Task: estimate the HSE06 result for monoclinic ordered Sc₀.₅Al₀.₅N (C2/m) (+3% biaxial strain in the (001) plane).
Answer: computed band gap E_g 1.82 eV

Task: estimate the PET-OMAD-S (machine-learned potential) result for anti-CdI2-type W₂C.
Answer: energy relative to the P-31m phase 60.48 meV/atom

Task: estimate the r2SCAN result for orthorhombic TiIr₂NbO₈ (Cmmm) (on the lattice of TiV2NbO8).
Answer: DOS near E_F (about ±0.4 eV) 0.346 states/eV per atom

Task: estimate the LDA result for an atomically thin sheet of CoVS₂Br₂ (+2.25% biaxial strain in its plane).
Answer: computed band gap E_g 0.00 eV

Task: estimate the revTPSS result for Ruddlesden-Popper Sr2ZrO4 (I4/mmm) (+2.4% biaxial strain in the (001) plane).
Answer: directional harmonic mean hole mass ⟨1/m_h*⟩⁻¹ 1.514 m0, strain energy 12.74 meV/atom and mean in-plane stress (negative in compression) 5.368 GPa

Q: What does PBE+D3(BJ) give for W2Se3Te (P-3m1)?
A: The D_calc is 9.695 g/cm³, the avg. NN distance r_NN is 2.571 Å, the a-axis lattice constant is 3.333 Å and the lattice parameter c is 26.07 Å.

Task: estimate the optB88-vdW result for orthorhombic Zr₅CrN₆ (Pmmm) (on the lattice of Zr5TiN6).
Answer: DOS near E_F (about ±0.4 eV) 0.343 states/eV per atom, degree of spin polarisation around E_F 2.28 % and largest atomic spin magnetic moment 2.525 Bohr magnetons

Task: estimate the PBEsol result for rhombohedral Ba₂PCl (R-3m) (+3% biaxial strain in the (10-10) plane, other dimensions held).
Answer: avg. NN distance r_NN 3.216 Å, minimum distance from Cl to its nearest neighbors 3.394 Å and longest Cl bond length in the first coordination shell 3.461 Å